Relaxed structures from a DFT study of the reaction Si2Cl6* → SiCl2SiCl3* + Cl* on Si-terminated TaSi2(10-12) precovered with 15.7 F per nm²

They can include metastable forms and reference structures, such as a clean host or a free molecule. Learned potentials proposed many of the starting structures, and made any amorphous part.

A slab (F24Si60Ta27), relaxed in rev-vdW-DF2 with the first 45 atoms held:
111
Lattice="14.3049 0 0 -4.6427 10.6756 0 0 0 27.5" pbc="T T F"
Si 10.787 1.638 6
Si 6.519 2.264 6.038
Si -0.298 5.197 6
Si 9.74 5.822 6.038
Si 2.923 8.755 6
Si -1.344 9.381 6.038
Si 13.721 0.529 6.488
Si 2.636 4.087 6.488
Si 5.857 7.646 6.488
Ta 8.317 0.564 6.88
Si 4.068 1.101 6.86
Ta 11.538 4.123 6.88
Si 7.289 4.66 6.86
Ta 0.454 7.681 6.88
Si 10.509 8.218 6.86
Ta 0.257 3.004 7.31
Ta 3.478 6.563 7.31
Ta 6.698 10.121 7.31
Ta 1.67 0.107 7.74
Ta 4.891 3.665 7.74
Ta 8.112 7.224 7.74
Si 9.069 3.049 7.759
Si -2.015 6.607 7.759
Si 1.205 10.166 7.759
Si 12.182 1.921 8.132
Si 1.098 5.48 8.132
Si 4.319 9.038 8.132
Si 6.761 2.045 8.581
Si 2.493 2.671 8.62
Si 9.981 5.604 8.581
Si 5.714 6.229 8.62
Si -1.103 9.162 8.581
Si 8.935 9.788 8.62
Si 9.695 0.936 9.069
Si -1.389 4.494 9.069
Si 1.831 8.053 9.069
Si 0.042 1.508 9.442
Si 3.263 5.067 9.442
Si 6.483 8.625 9.442
Ta 4.291 0.971 9.461
Ta 7.512 4.53 9.461
Ta 10.733 8.088 9.461
Ta 10.536 3.411 9.891
Ta -0.548 6.97 9.891
Ta 2.672 10.528 9.891
Ta 11.916 0.524 10.315
Si 5.037 3.455 10.343
Ta 0.846 4.102 10.334
Ta 4.082 7.661 10.34
Si -2.814 10.567 10.348
Si 8.279 7.009 10.365
Si 8.183 2.336 10.731
Si 11.403 5.902 10.722
Si 0.298 9.439 10.701
Si 2.748 2.464 11.162
Si 5.941 6.017 11.169
Si 9.166 9.568 11.179
Si 12.791 3.105 11.282
Si 1.69 6.644 11.263
Si 4.904 10.244 11.291
Si 5.708 1.407 11.636
Si 8.918 4.917 11.608
Si -2.195 8.512 11.612
Ta 6.727 8.493 11.944
Ta 0.323 1.334 11.983
Ta 3.542 4.899 11.958
Si 10.315 1.966 12.122
Si -0.813 5.519 12.127
Si 2.4 9.1 12.149
Ta 3.381 0.257 12.408
Ta 6.656 3.857 12.419
Ta 9.836 7.346 12.429
Ta 7.912 0.995 12.924
Ta 11.146 4.493 12.889
Si 4.415 7.819 12.947
Ta 0.002 7.993 12.855
Si 12.388 0.753 12.969
Si 1.266 4.322 12.991
Si 7.064 6.336 13.544
F 0.872 2.776 13.643
F 3.895 6.395 13.718
F 7.334 9.885 13.655
Si 0.92 10.359 13.665
Si 3.902 3.457 14.05
Si -3.833 10.495 14.011
F 3.466 1.828 14.12
F 10.041 8.836 14.084
Si 4.55 9.78 14.098
F 8.674 6.71 14.188
Si 0.881 6.114 14.398
F -1.628 7.723 14.445
F -2.212 10.226 14.393
F 5.493 3.221 14.477
Si 8.101 3.617 14.524
F 9.611 4.348 14.549
F 6.401 0.723 14.698
F 12.004 1.35 14.715
Si -2.247 6.155 14.657
F 8.662 2.049 14.832
F 0.719 9.153 14.844
Si 12.07 3.101 14.997
F 6.32 6.457 14.986
F -0.68 5.736 15.395
F 0.294 0.248 15.462
F 3.314 3.92 15.463
F 5.337 9.726 15.5
F -0.759 3.111 15.611
F 1.776 6.281 15.718
F 7.611 3.99 15.993
F 11.283 6.387 16.035
F 11.118 3.07 16.281
